First-principles data

TiC3O8 (Cmmm, #65) / MACE-MPA-0 (machine-learned potential) (remark: doubtful: it relaxed to a cell whose proportions differ from the given one's by over 8%) / frequency of the lowest Γ-point optical mode (negative values denote imaginary frequencies): -686.7 cm⁻¹
gamma-GaSe (R3m), -1.2% biaxial strain in the (0001) plane / r²SCAN+D3(BJ) / frequency of the lowest Γ-point optical mode (negative values denote imaginary frequencies): 56.79 cm⁻¹
Ba3ZrSn2O9 (Cmmm, #65) / rigid-ion Morse (force field) / frequency of the lowest Γ-point optical mode (negative values denote imaginary frequencies): 95.34 cm⁻¹
half-Heusler VFeSb, in the NbFeSb lattice / MACE-MPA-0 (machine-learned potential) / frequency of the lowest Γ-point optical mode (negative values denote imaginary frequencies): 159.5 cm⁻¹
O3-NaVS2 (R-3m), on the lattice of NaCrS2 / PBEsol / frequency of the lowest Γ-point optical mode (negative values denote imaginary frequencies): 153.3 cm⁻¹
CdI2, free-standing 2D crystal / PBEsol+D3 / frequency of the lowest Γ-point optical mode (negative values denote imaginary frequencies): 58.90 cm⁻¹
Y2Sc2InN5 (Cm) / PET-OMat-S (machine-learned potential) / frequency of the lowest Γ-point optical mode (negative values denote imaginary frequencies): 109.3 cm⁻¹
hcp Mg (P63/mmc), +2% biaxial strain in the (0001) plane / EAM (force field) / frequency of the lowest Γ-point optical mode (negative values denote imaginary frequencies): 156.6 cm⁻¹